DFT results

r2SCAN predicts that an In atom (bonded to 5 O; 2.81 Å from the defect) at interstitial H (charge -1; as a hydroxyl; nearest metals Ga at 2.4 Å, Ga at 2.6 Å, Zn at 2.6 Å, In at 2.7 Å and In at 2.8 Å) in a-InGaZnO (In:Ga:Zn = 5:1:3) (remark: such values missed their lab check, which had only other elements; a learned potential made the glass; it may ionize in a larger cell; metals trap two of the electrons, and in HSE06 such forms are almost never as stable as charge +1; includes a lasting rearrangement of the glass) has a QCC C_Q for In-115 of -133 MHz and a quadrupolar asymmetry of 0.75.

rev-vdW-DF2//r2SCAN+rVV10 predicts that BH3 adsorbed on the amorphous Al2O3 surface carrying 7.2 OH per square nanometre (coverage 0.90 per nm², intact) (remark: not checked against measurements; one small patch, and a learned potential made the glass; the surface is metastable, as it has a lower form; a bond of the surface opens) has an adsorption energy using one-half the total energy of free B2H6 as the zero of -0.54 eV.

ωB97X-D3(BJ) predicts that the gas-phase insertion InCl3 + SiH2 → In(SiH2Cl)Cl2 has an indium–chlorine distance across the broken bond in the product of 3.72 angstrom, a Mayer bond order (MBO) of the cleaved In–Cl bond in the product of 0.03, an In-Si distance in the product (new bond) of 2.53 angstrom, a Mayer bond order (MBO) of the newly formed In–Si bond in the product of 0.91, a Si-Cl distance in the product (new bond) of 2.05 angstrom and a Mayer bond order (MBO) of the newly formed Si–Cl bond in the product of 1.15.

B2GP-PLYP-D3(BJ)//ωB97X-D3(BJ) gives gaseous Mg(OMe)2 (name: dimethoxomagnesium) (remark: not checked against measurements) an ionisation energy (vertical) of 9.41 eV, an adiabatic IP of 9.29 eV, an adiabatic electron affinity EA_ad of 0.31 eV and an anion VDE of 1.17 eV.